C2Hf2Ta [C2/c] | r2SCAN | mean Bader charge (Hf) 1.59 e | mean Bader charge (Ta) 1.20 e | mean Bader charge (C) -2.20 e
Cl4Cu7Na2O14Se4 [P-1] | r2SCAN | mean electron mass 43.00 electron masses
Au6BaSb2 [P4/mmm] | r2SCAN | reflectance (450 nm) 56 % | reflectance (550 nm) 53 % | reflectance (633 nm) 52 % | reflectance (650 nm) 51 %
Co2GeMn [P4/mmm] | r2SCAN | absorption of a small sphere in water (400 to 700 nm) 9.4 μm²/μm³ | absorption of a small sphere in water (700 to 1350 nm) 5.0 μm²/μm³